First-principles data

* cubic indium sesquioxide, carbon–fluorine complex (C_O–F_O), charge +1: r2SCAN meta-GGA Bader charge of one In atom 1.8 Å from the defect center 1.71 e, Bader charge of one In atom 1.9 Å from the defect center 1.72 e, average Bader charge of 2 O atoms 2.5 Å from the defect center (lower-valued of 2 types at that distance) -1.28 e, O QTAIM charge (single atom, 2.5 Å from the defect centre, higher-valued of 2 site types there) -1.15 e, Bader charge of one In atom 2.5 Å from the defect center 1.95 e, Bader charge of one O atom 3.2 Å from the defect center -1.27 e
* bare InP (110) substrate, surface In atom (bonded to 3 P, and to F of the adsorbate; 0.3 Å below the adsorbate-free surface's top heavy atom) beside reacted XeF2 (split into Xe (with no bond to the surface), F (on P) and F (on In)), coverage 0.68 per nm²: r2SCAN on r2SCAN+rVV10 geometries (remark: other products may be lower) In Bader charge (ground state) 1.20 e, atoms-in-molecules (AIM) charge on In with the core vacancy present and its charge counted 1.40 e